First-principles data

Q: What does HSE06 give for the N_C defect near the polar-face SiO<sub>2</sub>/4H-SiC interface (distance from interface 1 3.9 Å, within 4H-SiC, (0001) Si-face in contact with SiO<sub>2</sub>) (remark: one site in one model; shallow levels aren't counted)?
A: The most stable charge state from the VBM to the CBM of 4H-SiC is 1 e.